Task: estimate the DFT-PBE result for Si on the B site (Si_B) in Al3As2BSb2 in No. 25 (substituted fraction x = 1/4).
Answer: computed HOMO-LUMO energy gap ΔEHL 0.000 eV

Q: What does DFT-PBEsol give for CoAg in P4/nmm?
A: The cell volume per atom is 13.7 Å³/atom.

Q: What does RPBE give for the (110) surface plane of AgNaO in No. 216 (4.0 Å thick layer) (remark: doubtful: it includes the strain energy of another functional's geometry)?
A: The surface formation energy is 0.30 J m-2.

Task: estimate the PW91 result for Ni on the Cu site (Ni_Cu) in Al5CuW2 in No. 65 (biaxial ε∥ = +1.6% on (110), doping level 1/4).
Answer: near-Fermi-level density of states (DOS, window half-width ≈ 0.4 eV) 0.291 states/eV per atom

Q: What does DFT-PBE give for a neutral Ga-on-As antisite in Ga3AlN3As in P3m1 (32-atom cell)?
A: The mean outward relaxation of the nearest neighbours around the defect is -0.021 Å and the displacement d_max of the most displaced host atom is 0.137 Å.

Task: estimate the DFT-PBE result for the (010) surface plane of PdPtSi2 in No. 26 (18.2 Å thick layer).
Answer: WF 4.78 eV

Task: estimate the rev-vdW-DF2 result for TaSi4C5 in Cm.
Answer: near-Fermi-level density of states (DOS, window half-width ≈ 0.4 eV) 0.242 states/eV per atom

Task: estimate the rev-vdW-DF2 result for a free-standing 2D crystal of α-platinic oxide in No. 164 (2-layer).
Answer: IP 7.20 eV